DFT results

DFT-PBEsol predicts that LiNbO3-type lithium osmate has a density of states within about 0.2 eV of the Fermi energy of 0.541 states/eV per atom.

DFT-r2SCAN gives niobium monosulfide (P-6m2, no. 187) a density of states within about 0.2 eV of the Fermi energy of 0.599 states/eV per atom and an average Fermi velocity of 5.780 10⁵ m/s.

DFT (LDA) predicts that a Si3C(110) slab (Imm2, no. 44) (12.9 Å thick film) has a density of states within about 0.2 eV of the Fermi energy of 0.161 states/eV per atom.

PBE+D3(BJ) predicts that a 2D slab of HfSnSe4 (C2/m, no. 12) (2-layer) has a density of states within about 0.2 eV of the Fermi energy of 0.213 states/eV per atom.